hydroxylated α-cristobalite SiO2(101) (single silanols, 4.9 OH/nm²), band of the bend of CH bonded to two C and Ir (the highest in wavenumber of 5 such; 3 modes per cell) at the reacting site after the step O-H* + Ir(MeCp)(chd) → O-Ir(chd)* + MeCpH (chd = 1,3-cyclohexadiene), 1.6 nm² cell by DFT (PBEsol) (remark: not checked against measurements; the product may have lower forms) -> infrared intensity per cell for polarization perpendicular to the surface 3.1 km/mol